| crystal | case | functional | remark | molecular adsorption energy (negative if bound) [eV] |
|---|---|---|---|---|
| hydroxylated (-111) surface of monoclinic ZrO<sub>2</sub>, with 4.5 bridging OH groups per nm² | MoO2Cl2 adsorbed on a full inhibitor layer of aniline (bound by aniline + OH* → C6H6N* + H2O; 2.3 per nm²), 1.33 nm² supercell | optB88-vdW//r²SCAN+rVV10 | not checked against measurements | -2.00 |